{"formula": "CH2OH* fragmentation step giving CH2* + OH* on an Cu(111) slab", "xc": "r2SCAN+rVV10//rev-vdW-DF2", "remark": "not checked against measurements", "reaction energy with each species adsorbed separately [eV]": -0.41}
{"formula": "decomposition of chemisorbed or physisorbed CH3C(CH)OH to surface-bound CH3C(CH)O and H on Al/Rh-terminated RhAl(110)", "xc": "harmonic transition-state theory on rev-vdW-DF2", "remark": "this method missed its lab check on barriers", "log10 of the forward rate constant in s⁻¹ at 200 °C": 10.3, "log10 of the forward rate constant in s⁻¹ at 300 °C": 10.9, "log10 of the forward rate constant in s⁻¹ at 400 °C": 11.3, "log10(k_rev/s⁻¹) at 300 °C, per site at unit coverages": 3.8}
{"formula": "underdense amorphous InGaZnO4 of density 5.24 g/cm³", "case": "Zn atom (neighbours O at 1.86, 1.93, 2.03 and 2.12 Å; nearest metal Ga at 2.77 Å), undefected host, quenched structure no. 3", "xc": "r2SCAN", "remark": "not checked against measurements; a learned potential made the glass", "initial-state zinc 1s core-electron binding energy minus its mean value in the film without defects [eV]": -0.13}
{"formula": "monoclinic zirconium dioxide", "case": "H interstitial complexed with an O monovacancy, charge -2, spin 1/2, on the O site with 4 Zr at a mean 2.21 Å, about C1 symmetry, nucleus: Zr with 1 H at 1.98 Å and 6 O at 2.12 to 2.31 Å, 3.28 Å from the atom with the most spin", "xc": "PBEsol on HSE06 geometries", "remark": "hardly checked against measurements for such a metal; much of the isotropic part may be the PAW potential's error; the isotropic part is numerically unsure by about 3 MHz; the orbital term is left out, and may be large; the isotropic part lacks core polarization", "⁹¹Zr Fermi contact term A_iso [MHz]": 6.35}
{"formula": "reaction AlH(CH3)2* → AlH(CH3)* + CH3* on Al/Ni-terminated NiAl(110) precovered with 8.5 CO per nm²", "case": "cell cross-section 0.94 nm^2", "xc": "optB88-vdW//rev-vdW-DF2", "remark": "this method puts whole depositions too far uphill; the layer rearranges into a higher form than its reference, and a lower one may exist", "reaction energy with each species adsorbed separately [eV]": 0.25}
{"formula": "SiHN(CH3)2 adsorbed on Mo(321)", "xc": "rev-vdW-DF2", "net Bader charge of the adsorbate [e]": -0.52, "adsorption-induced work function change at a coverage of one adsorbate per 1.11 nm² [eV]": -0.68, "upper end of the adsorbate's harmonic vibrational spectrum [cm^-1]": 2996}
{"formula": "amorphous In-Zn oxide (In:Zn = 1:1)", "case": "In atom (bonded to 5 O; 2.65 Å from the defect) at interstitial H (charge -1; as a hydroxyl; nearest metals In at 2.6 Å, In at 2.7 Å, In at 2.7 Å, Zn at 2.9 Å and Zn at 3.1 Å)", "xc": "LAK on r2SCAN geometries", "remark": "such values missed their lab check, which had only other elements; a learned potential made the glass; metals trap two of the electrons, and in HSE06 such forms are almost never as stable as charge +1; includes a lasting rearrangement of the glass; the sign means little, as η is near 1", "C_Q (e²qQ/h) of ¹¹⁵In [MHz]": -210}
{"formula": "In-Zn-O in the amorphous phase (In:Zn at. ratio 1:5)", "case": "O atom (bonded to 4 Zn at 1.96 to 2.06 Å), undefected host, quenched structure no. 2", "xc": "LAK on r2SCAN geometries", "remark": "such values missed their lab check; a learned potential made the glass", "¹⁷O quadrupole coupling C_Q (eQV_zz/h) [MHz]": 2.66}
{"formula": "otherwise H-terminated Si(001)-2×1", "case": "band of the Si-Cl stretch of Cl bonded to Si (mixed with the motion of the slab's own bonds; one mode per cell) at the reacting site before the step Cl* + H* → HCl(g) (with both atoms from the first of two neighbouring top atoms that aren't dimerised (SiH-Cl and GeH-H); each site atom also has an outer H), supercell cross-section 2.4 nm²", "xc": "rev-vdW-DF2", "harmonic frequency ω [cm^-1]": 508}
{"formula": "the reaction CHCC* → CCC* + H* on Al-terminated θ-CuAl2(001)", "xc": "RPBE//rev-vdW-DF2", "remark": "not checked against measurements; the surface itself rearranges", "reaction energy with each species adsorbed separately [eV]": 0.96}
{"formula": "monoclinic (P21/c) ZrO2 with N on 3.12% of the anion sites and F on 3.12% of the anion sites", "case": "stress-free, Zr32O60N2F2 cell", "xc": "r2SCAN+rVV10", "monoclinic β angle [°]": 99.4, "V per cation [Å³]": 35.24}
{"formula": "TiN(111)/orthorhombic Hf0.5Zr0.5O2/TiN(111) stack with 5.6 additional O atoms per nm²", "case": "interstitial O (2.6 Å into the electrode from the electrode's outer plane that the polarization points towards; nearest its centre are O at 0.0 Å, Ti at 1.9 Å and Ti at 1.9 Å) in a stack", "xc": "PBEsol on r2SCAN geometries", "remark": "atoms' shifts narrowly missed their lab check; one small model of the interface; the oxide has a head-to-head domain wall", "initial-state contribution to the defect-induced Ti 2p binding-energy shift ΔEB of an individual atom 1.9 Å from the defect center (algebraically 3rd highest of 3 distinct shifts at that distance) [eV]": -0.03, "initial-state Ti 2p BE shift due to the defect for the atom with the 2nd highest of 3 distinct values 1.9 Å from its center [eV]": 0.03, "initial-state ΔBE(Ti 2p) due to the defect (single atom, highest ΔBE of 3 site types 1.9 Å from defect center) [eV]": 0.21, "defect-induced initial-state Ti 2p core-level shift for one atom 2.0 Å from the defect center [eV]": 0.42, "defect-induced chemical shift of the nitrogen 1s binding energy (initial state, one atom, lower-valued of 2 environments at 2.2 Å from the defect centre) [eV]": -1.03, "defect-induced N 1s core-level binding energy shift (initial-state approximation, mean of 2 atoms at 2.2 Å from the defect centre, higher-valued of 2 groups there) [eV]": -0.34}
{"formula": "N-doped tetragonal (P42/nmc) Hf0.5Zr0.5O2 with N on 3.12% of anion sites and charge-compensating O vacancies on 1.56% of O sites", "case": "zero external stress, random alloy modelled by one Hf16Zr16O61N2 SQS", "xc": "PBEsol", "remark": "not checked against measurements", "theoretical electronic band gap (counting any defect levels) [eV]": 3.7}
{"formula": "amorphous In-Ga-Zn-O (In:Ga:Zn = 3:1:1)", "case": "O atom (neighbours In at 2.01 Å (which has 5 O), In at 2.04 Å (3 O), In at 2.11 Å (6 O); 2.74 Å from the defect) at an O vacancy holding one H (charge 0; as H on metal; the missing O was bonded to 4 In; nearest metals In at 2.1 Å, In at 2.1 Å, In at 2.6 Å, In at 2.6 Å and In at 2.9 Å)", "xc": "r2SCAN", "remark": "not checked against measurements; a learned potential made the glass; it may ionize in a larger cell; this form is never the stable one in HSE06", "¹⁷O isotropic hfcc [MHz]": -25.8, "¹⁷O hyperfine tensor eigenvalue closest to zero [MHz]": -13.3, "intermediate-magnitude principal value of the ¹⁷O hyperfine tensor [MHz]": -13.7, "¹⁷O hyperfine coupling Azz (largest-magnitude principal value) [MHz]": -50.6}
{"formula": "perovskite-type SrTiO3 in which hafnium replaces 6 of the titanium atoms in 8 formula units", "case": "single-domain crystal at 0 K modeled by one zero-stress SQS, strain held fixed, space group P21, pseudocubic lattice constants a ≤ b ≤ c", "xc": "PBEsol", "remark": "the same calculation in r2SCAN+rVV10 missed its lab check; the cell is polar, so this may be a frozen ferroelectric's response; omits the quantum motion that keeps real SrTiO3 non-polar", "smallest principal value of the zero-frequency dielectric tensor": 32.0, "intermediate principal static dielectric constant": 39.9, "static dielectric constant εs (largest principal component)": 52.7}
{"formula": "reaction CH3CO* + O* → CH2CO* + OH* on the Co(0001) surface", "xc": "r2SCAN+rVV10//rev-vdW-DF2", "remark": "not checked against measurements", "reaction energy with each species adsorbed separately [eV]": 0.32}
{"formula": "surface reaction CF2_ads → CF_ads + F_ads on single-crystal W(110)", "xc": "harmonic transition-state theory on rev-vdW-DF2", "remark": "this method missed its lab check on barriers; no saddle, as the path falls straight to the products", "log10 of the forward rate constant in s⁻¹ at 200 °C": 12.5, "log10 of the forward rate constant in s⁻¹ at 300 °C": 12.5, "log10 of the forward rate constant in s⁻¹ at 400 °C": 12.5, "log10(k_rev/s⁻¹) at 300 °C, per site at unit coverages": -8.7}
{"formula": "amorphous In-Ga-Zn oxide (In:Ga:Zn = 4:2:3)", "case": "O atom (bonded to 4 In at 2.12 to 2.46 Å), defect-free, quenched sample 2", "xc": "HSE06 on r2SCAN geometries", "remark": "such values missed their lab check; a learned potential made the glass", "¹⁷O quadrupole coupling C_Q (eQV_zz/h) [MHz]": 5.67}
{"formula": "Al–Gd co-doped polar o-phase ZrO2 (Pca2_1) with Al on 3.12% and Gd on 3.12% of cation sites, compensated by vacancies on 1.56% of O sites", "case": "zero external stress, random alloy modelled by one Zr30AlGdO63 SQS", "xc": "r2SCAN+rVV10", "O effective coordination number": 3.3, "mean interatomic distance from O to its bonded neighbors [Å]": 2.132}
{"formula": "cubic CoSi (cobalt monosilicide)", "sg": "P213", "case": "off-center C_Co", "xc": "PBEsol + defect scattering theory", "remark": "not checked against measurements; only the initial slope, as a whole at.% may add far less; may not be converged with the cell's size", "specific residual resistivity (dilute limit) [μΩ cm per at.%]": 1580}
{"formula": "OH-terminated α-cristobalite SiO2(101) bearing 4.9 single Si–OH groups per square nanometer", "case": "surface O atom (bonded to Si, and to Al of the adsorbate; 0.3 Å below the adsorbate-free surface's top heavy atom) beside the adsorbed product of the step O-SiMe3* + Al2Me6 → O-Al2Me5* + SiMe4 (earlier: SiMe3(NMe2) binds at O-H and loses NMe2 as HNMe2), adsorbed at a surface density of 0.61 × 10¹⁴ per cm²", "xc": "r2SCAN+rVV10", "remark": "the product may have lower forms", "bonded O–Si distance [Å]": 1.59, "length of the O-Al bond to the adsorbed species [Å]": 1.74}
{"formula": "gaseous InMe2(SMe)⁻", "case": "doublet, anion of: (methanethiolato)dimethylindium", "xc": "ωB97X-D3(BJ)", "center-to-ligand In-C separation [Å]": 2.213, "interatomic distance d(In-S) [Å]": 2.517, "C–In–C valence angle [°]": 112, "∠C–In–S [°]": 104}
{"formula": "alpha-aluminum oxide", "sg": "R-3c", "case": "H interstitial complexed with a Ga substitutional on Al, charge +1, C1 symmetry, atom: the defect's H, with 1 O as neighbours", "xc": "r2SCAN", "H···O distance to the nearest acceptor that the O–H bond points toward [Å]": 1.73, "O···O distance to the nearest acceptor that the O–H bond points toward [Å]": 2.57, "angle at H between the donor O and the nearest acceptor (O) that the O-H group faces [°]": 141}
{"formula": "the reaction CH3C* → CH3* + C* on Hf/N-terminated HfN(100)", "xc": "harmonic transition-state theory on RPBE//rev-vdW-DF2", "remark": "the program warned about an electronic state", "log10 of the forward rate constant in s⁻¹ at 200 °C": -0.8, "log10 of the forward rate constant in s⁻¹ at 300 °C": 1.7, "log10 of the forward rate constant in s⁻¹ at 400 °C": 3.5, "log10(k_rev/s⁻¹) at 300 °C, per site at unit coverages": -3.3}